Calculated properties

r2SCAN run on Si6 Ta1 Ti1 W1 (space group #3), -3% uniaxial strain along [001] finished: mean density of states in a window of roughly ±0.2 eV centred on EF = 0.306 states/eV per atom, energy relative to the unstrained structure = 15.52 meV atom⁻¹, tension-positive uniaxial stress = -12.11 GPa